First-principles data

## scandium-doped wurtzite GaN (33.3% of cation sites), (0001) film at -1% biaxial strain, one quasi-random Ga32Sc16N48 cell
r2SCAN+rVV10 results
remark: not checked against measurements
piezoelectrically stiffened longitudinal sound velocity along the c axis: 7.31 km s⁻¹